{"compound": "tetragonal Ba2CaPbGe4O12", "space_group": "I4/mmm", "method": "PBE", "remark": "doubtful: it includes the strain energy of another functional's geometry", "BaCaGe2O6–BaPbGe2O6 mixing energy (P4/mmm endmembers as reference) [meV per atom]": 3.181}